RPBE gives the W/F/W sandwich with bcc (110) leads and an F coverage of 7 atoms/nm² (from bottom to top, no twist between close-packed directions) (remark: the same calculation in r2SCAN missed its lab check; an idealized interface; the parted faces rebuild) a work of separation at the weakest cut of 2.28 J/m^2.
GGA-PBEsol gives the Σ25 (430)[001] symmetric tilt grain boundary in fcc Al (remark: not checked against measurements) a work of separation (W$_{sep}$) of 1.97 J/m^2.
r²SCAN predicts that the Σ11 (441)/(-2-25)[1-10] asymmetric tilt grain boundary in fcc Cu (remark: not checked against measurements; a lower structure may exist; the work of separation may be too high; may not be converged; may depend on the cell's size) has a work of separation (W$_{sep}$) of 3.01 J/m^2.
GGA-PBEsol predicts that the (31-43) twin boundary in ruthenium with the hexagonal close-packed structure (remark: not checked against measurements) has a work of separation (W$_{sep}$) of 5.11 J/m^2.
GGA-PBEsol gives the Mo/B/Mo sandwich with bcc (110) leads and an B coverage of 3.6 atoms/nm² (from bottom to top, no twist between close-packed directions) (remark: the same calculation in r2SCAN missed its lab check; an idealized interface) a work of separation at the weakest cut of 5.79 J/m^2.
GGA-PBEsol gives the Σ9 [1-10] (11 11 -1)/(-1-11) ATGB in fcc Ir (remark: not checked against measurements) a work of separation (W$_{sep}$) of 4.51 J/m^2.
GGA-PBEsol gives the Σ3 (110)/(114)[1-10] asymmetric tilt grain boundary in CsCl-type IrAl (remark: not checked against measurements) a work of separation (W$_{sep}$) of 3.52 J/m^2.